First-principles data

HfRu2Se6 [#6] by PET-MAD, harmonic, on a structure that the potential relaxed and DFT didn't → minimum optical mode frequency at Γ from a machine-learning force field (MLFF, imaginary modes negative) 9 1/cm, ML-potential frequency of the top Gamma-point phonon excluding the LO shift 293 1/cm, MLIP-predicted frequency of the softest cell-doubling mode (negative for an unstable mode) 4 1/cm, largest imaginary phonon frequency from a machine-learning potential (given as negative, 0 if none) 0 1/cm, highest phonon frequency from a machine-learned interatomic potential 293 1/cm, first moment of the normalised phonon DOS from a machine-learned potential 173 1/cm
Cu2NiWS6 [#4] by r2SCAN+rVV10 → V/N 20 Å³ per atom
Th5Co2Pd13 [#12] by r²SCAN → enthalpy of formation -0.8 eV atom⁻¹
2H-NbSe2 [#194], bands: r2scan by constrained RPA (on r2SCAN's bands without spin) → cRPA Hubbard U for the frontier d bands 1.6 eV, JH (cRPA, frontier d bands) 0.20 eV, U/W (cRPA, frontier d bands) 0.29, ion-to-ion electron-transfer cost over the orbitals' spread due to hopping 0.31
cubic BaOsO3 by r²SCAN → volumetric mass density 9.55 g/cm³, decomposition energy (negative if stable) 96 meV/atom, E_coh 5.64 eV atom⁻¹, DOS(EF) 0.20 per eV per atom
Bi2Fe4O9 [#55] by r²SCAN → elastic shear modulus 45 GPa, Young's modulus 115 GPa
Th2NiC(101) slab [#63], spin-unpolarized by r²SCAN → vacuum work function 2.9 eV
ScMo(BO3)2 [#15] by BEEF-vdW → largest atomic magnetic moment 1.80 μ_B, Js 0.00 T, energy of the lowest non-ferromagnetic order relative to the ferromagnetic state -20 meV per magnetic atom
Pr2Cd3Sb4 [#15] by r2SCAN+rVV10 (remark: 4f moments left out) → net spin moment 0.0 μ_B/atom
Cs2Ag2SiF12 [#12] by r²SCAN → V/N 18 Å³ per atom
ZnNiFeGaO5 [#156] by r2SCAN+U → elastic shear modulus 45 GPa, Young's modulus 125 GPa
ZnGa2TiO6 [#186] by r²SCAN → net spin moment 0.0 μ_B/atom
TaMoN [#129] by r²SCAN → volumetric mass density 13.06 g/cm³, decomposition energy (negative if stable) 19 meV/atom, E_coh 7.01 eV atom⁻¹, DOS(EF) 0.23 per eV per atom
Fe3AlO6 [#206] by r2SCAN+U → volumetric mass density 4.81 g/cm³, decomposition energy (negative if stable) 48 meV/atom
Y4FeAs4O [I4mm] by r2SCAN+rVV10 → net spin moment 0.0 μ_B/atom
scheelite-type YAsO4 [I41/a] by r²SCAN → net spin moment 0.0 μ_B/atom
Sc6Ge [#4] by the learned potential PET-MAD, at its own relaxed structure and not DFT's → equilibrium volume predicted by a machine-learned interatomic potential 23.20 Å³ per atom, MLFF-predicted E_form after MLFF relaxation -0.297 eV atom⁻¹, MLIP energy above competing phases (MLIP-relaxed structures) 61 meV/atom
Ca3Pm3Tl2ON [#99] by r2SCAN+rVV10 → compression modulus 71 GPa
Cs4Li2Cu4CoAlF24 [#1] by r2SCAN+U (remark: the magnetic order is undecided) → net spin moment 0.1 μ_B/atom
ZnGaSe2 [#164] by r2SCAN+rVV10 → V/N 22 Å³ per atom
VO [#59], start: r²SCAN by spin-polarised G0W0 from r2SCAN (with PBEsol+U's spin-orbit coupling added) → r2SCAN+G0W0 band gap with SOC 2.34 eV, energy separation between spin-up and spin-down conduction band minima from single-shot GW on r2SCAN with SOC 0.00 eV, energy of the lowest unoccupied d level above the conduction band minimum (G0W0 on r2SCAN, with SOC) 0.12 eV
InSi [#66] by r²SCAN → volumetric mass density 5.04 g/cm³, E_coh 3.50 eV atom⁻¹, DOS(EF) 0.22 per eV per atom
Ni3ScO6 [#148] by r²SCAN → enthalpy of formation -1.7 eV atom⁻¹
Ni2GaSiS4 [#82] by r2SCAN+rVV10 → theoretical bandgap energy 0.0 eV